InPt2SbSr (P2_1/m) by LDA (remark: doubtful: it includes the strain energy of another functional's geometry) -> formation energy per atom -0.77 eV/atom
Zr4CN2 (Imma) by r2SCAN -> formation energy per atom -1.50 eV/atom